According to r²SCAN+rVV10, a ferroelectric Pca2_1 Hf0.5Zr0.5O2(001) film sandwiched between Ta-terminated TaN(111) electrodes under short-circuit conditions (8 cation planes thick, ordered alloy, rock-salt TaN strained to fit the film, abrupt single-domain model, polarization counted from cubic fluorite, with 1/2 O added and 1/2 H added for each outermost cation at its top interface, polarized toward the top interface) (remark: not checked against measurements; an electrode reconstructed; an electrode reconstructed in the reference capacitor; includes any change in the interface's reconstruction) has an interface hydroxylation energy per OH relative to the stoichiometric interface, from O2 and H2 at 0 K, uncorrected of -5.43 eV per OH added.